| crystal | system | theory | remark | Se 3d initial-state CLS (binding-energy scale, perfect-crystal reference) of one atom at a distance of 2.1 Å from the defect centre [eV] | Se 3d ΔBE (initial state, defective minus perfect crystal, 3-atom average at 2.5 Å from the defect center) [eV] | Zn 2p ΔBE (initial state, defective minus perfect crystal, 3-atom average at 3.6 Å from the defect center) [eV] | Zn 2p ΔBE (initial state, defective minus perfect crystal, 5-atom average at 4.0 Å from the defect center) [eV] | Zn 2p ΔBE (initial state, defective minus perfect crystal, 3-atom average at 4.4 Å from the defect center) [eV] |
|---|---|---|---|---|---|---|---|---|
| ZnSe | v_Zn-H_i pair, charge state -1 | r2SCAN | such values missed their lab check, which had only other elements | 0.44 | -1.01 | -0.11 | -0.48 | -0.52 |